DFT results

Formula	Space group	Functional	Mixing energy relative to ZnSe and HgSe in the F-43m structure [meV per atom]
Zn3HgSe4 (zinc mercury selenide)	P-43m, No. 215	Stillinger-Weber (force field)	9.865